DFT results

AsHLi₄ (space group Cmc2₁) / r2SCAN+rVV10 / calculated density 2.26 g/cc / decomposition energy ΔEd (compound minus competing phases) 17 meV per atom / cohesive energy per atom 2.67 eV/atom
gadolinium ruthenium oxide (Gd₂RuO₅) (space group Pnma) / r2SCAN / calculated density 7.29 g/cc / decomposition energy ΔEd (compound minus competing phases) 152 meV per atom / cohesive energy per atom 6.24 eV/atom
FeInIrS5 (space group P3m1) / r2SCAN+rVV10 / calculated density 5.72 g/cc / decomposition energy ΔEd (compound minus competing phases) 170 meV per atom / cohesive energy per atom 4.27 eV/atom / electronic DOS g(EF) 0.44 per eV per atom
CuAg2P (space group P-1) / r2SCAN+rVV10 / calculated density 8.13 g/cc / decomposition energy ΔEd (compound minus competing phases) 69 meV per atom / cohesive energy per atom 3.51 eV/atom / electronic DOS g(EF) 0.26 per eV per atom
V-Cr-Cu compound VCr₂Cu (space group Cmme) / r2SCAN / calculated density 7.16 g/cc / decomposition energy ΔEd (compound minus competing phases) 40 meV per atom / cohesive energy per atom 3.85 eV/atom / electronic DOS g(EF) 0.38 per eV per atom
yttrium boride (Y₃B₄) (space group Immm), spin polarization neglected / r2SCAN / calculated density 4.56 g/cc / cohesive energy per atom 5.79 eV/atom / electronic DOS g(EF) 0.527 per eV per atom
gallium aluminum boride (Ga₂AlB₃) (space group P6₃/mmc) / r2SCAN / calculated density 4.77 g/cc / decomposition energy ΔEd (compound minus competing phases) 404 meV per atom / cohesive energy per atom 4.27 eV/atom / electronic DOS g(EF) 0.27 per eV per atom
As₂Ge₃Se₆ (space group R3̄m) / r2SCAN+D4 / calculated density 5.65 g/cc / decomposition energy ΔEd (compound minus competing phases) 125 meV per atom
indium titanium nitride (InTi₄N₅) (space group R3̄m) / r2SCAN / calculated density 5.67 g/cc / decomposition energy ΔEd (compound minus competing phases) 55 meV per atom / cohesive energy per atom 6.05 eV/atom / electronic DOS g(EF) 0.23 per eV per atom
gallium niobium oxide (Ga₂NbO₅) (space group Pna2₁) / r2SCAN / calculated density 5.50 g/cc / decomposition energy ΔEd (compound minus competing phases) 26 meV per atom / cohesive energy per atom 5.63 eV/atom
manganese chromium vanadium oxide (MnCrVO₆) (space group Pc) / r2SCAN+U / calculated density 4.82 g/cc / decomposition energy ΔEd (compound minus competing phases) 39 meV per atom
V-Cr-Rh compound V₄CrRh (space group Cm) / r2SCAN / calculated density 7.60 g/cc / decomposition energy ΔEd (compound minus competing phases) 78 meV per atom / cohesive energy per atom 4.78 eV/atom / electronic DOS g(EF) 0.77 per eV per atom
iron aluminum antimonide (FeAlSb) (space group P3m1) / r2SCAN+rVV10 / calculated density 6.25 g/cc / decomposition energy ΔEd (compound minus competing phases) 220 meV per atom / cohesive energy per atom 3.79 eV/atom / electronic DOS g(EF) 0.45 per eV per atom
P₆Si₇Zn₃ (space group I4̄3m) / LAK / calculated density 3.04 g/cc / decomposition energy ΔEd (compound minus competing phases) 14 meV per atom
titanium osmium copper telluride (Ti₈OsCu₂Te) (space group P1̄) / HSE06+D3 / calculated density 7.59 g/cc
molybdenum manganese carbide (Mo₃Mn₂C) (space group I4/mmm) / r2SCAN / calculated density 8.37 g/cc / decomposition energy ΔEd (compound minus competing phases) 171 meV per atom / cohesive energy per atom 5.06 eV/atom / electronic DOS g(EF) 0.65 per eV per atom
niobium vanadium nitride (Nb₃VN₄) (space group P6₃/mmc) / r2SCAN / calculated density 7.64 g/cc / cohesive energy per atom 6.69 eV/atom / electronic DOS g(EF) 0.073 per eV per atom
magnesium cobalt telluride (MgCoTe₃) (space group P2₁) / r2SCAN+rVV10 / calculated density 6.01 g/cc / decomposition energy ΔEd (compound minus competing phases) 97 meV per atom / cohesive energy per atom 3.29 eV/atom / electronic DOS g(EF) 0.23 per eV per atom
indium vanadium oxide (InVO₄) (space group Cmmm) / r2SCAN / calculated density 5.66 g/cc / decomposition energy ΔEd (compound minus competing phases) 194 meV per atom / cohesive energy per atom 5.14 eV/atom [experiment: InVO4 (phase not stated): density = 4.61 g/cm³ (crystalline phase)]
MoNPSe₃ (space group Pm) / r2SCAN+rVV10 / calculated density 4.91 g/cc / decomposition energy ΔEd (compound minus competing phases) 64 meV per atom / cohesive energy per atom 4.19 eV/atom
CoFO₂Sr (space group P2₁/c), spin polarization neglected / r2SCAN+U / calculated density 5.21 g/cc
Cd₃Fe₂Li₅Mn₂Rb₇Se₁₄ (space group Cm) / r2SCAN+rVV10 / calculated density 4.42 g/cc / decomposition energy ΔEd (compound minus competing phases) 27 meV per atom / cohesive energy per atom 3.34 eV/atom
bismuth oxide (Bi₂O₃) (space group P1̄), spin polarization neglected / r2SCAN+rVV10 / calculated density 9.49 g/cc / cohesive energy per atom 3.99 eV/atom [experiment: Bi2O3 (P21/c): cohesive energy = 3.61 eV per atom (heats of formation); Bi2O3 (α (bismite), P21/c): density = 9.371 g/cm³ (298 K, X-ray density)]
nickel molybdenum selenide (Ni₂MoSe₅) (space group P312) / r2SCAN+rVV10 / calculated density 6.59 g/cc / decomposition energy ΔEd (compound minus competing phases) 79 meV per atom / cohesive energy per atom 4.10 eV/atom / electronic DOS g(EF) 0.28 per eV per atom